Computed values

formula; case; theory; remark; ¹¹⁵In quadrupolar coupling constant C_Q [MHz]
amorphous InGaZnO4; "In atom (bonded to 6 O; 3.67 Å from the defect) at an O vacancy (charge +2; the missing O was bonded to 3 In and 1 Zn; nearest metals In at 2.1 Å, Zn at 2.2 Å, In at 2.4 Å, In at 2.9 Å and Ga at 3.0 Å)"; LAK on r2SCAN geometries; "such values missed their lab check, which had only other elements; a learned potential made the glass"; 312